Formula	Space group	Theory	Absorption of a small sphere in water (400 to 700 nm) [μm²/μm³]	Absorption of a small sphere in water (700 to 1350 nm) [μm²/μm³]
YMgNi	Pmma	r2SCAN	19	5.6
Sr2MgIr3Sn4	P-4m2	r2SCAN	28	6.3
TaMn4Al	F-43m	r2SCAN	11	3.2
Bi3Se4	C2/m	r²SCAN+rVV10	9.1	3.8
LaCu2Sn	Pmmn	r2SCAN	20	5.8
Zr5Si3S	P63/mcm	r2SCAN	13	5.4
Sc3PdSn3	C2/m	r2SCAN	16	6.6
CaY2Pd2	P4/mbm	r2SCAN	28	6.0
Mg2Ga8Al	P4/mmm	r2SCAN	4.5	1.4
Au2Bi	Fd-3m	r2SCAN	9.0	4.3
ScRh5In4	P4/mmm	r2SCAN	18	6.6
La3Pt2	R-3m	r²SCAN+rVV10	31	4.9